Calculated properties

MACE-MPA-0 (machine-learned potential) predicts that the Co_Pt defect (4-fold site) in barium platinum copper germanide Ba₂Pt₃CuGe₄ (C222, no. 21) (1 in 9) has a substitution energy of 1.34 eV.
optPBE-vdW gives the yttrium rhodium oxide Y₅Rh₂O₁₂ (C2/m, no. 12) a net magnetic moment of 0.15 μB per atom.
HSE12s gives a (010) slab of magnesium zinc telluride MgZn₂Te₃ (Cc, no. 9) (6.6 Å film) an electron affinity of 3.21 eV.
r²SCAN+D3(BJ)-ATM gives the Sn_Sb defect (site 2 of 5) in ordered In₀.₅Ga₀.₅As₀.₃₇₅Sb₀.₆₂₅ (Pmm2, no. 25) (1 in 10) (remark: doubtful) a net spin moment of the cell of 0.111 μB and a largest spin moment on one atom of 0.012 μB.